According to a fit to the RPA's screening (on r²SCAN's bands), Bi₂Be₂O₅ (space group C2/c, #15) has an inverse range of the dielectric screening of 1.36 Å⁻¹.
According to a fit to the RPA's screening (on r²SCAN's bands), K3Cl2F5 (space group P-3m1) has an inverse range of the dielectric screening of 1.32 Å⁻¹.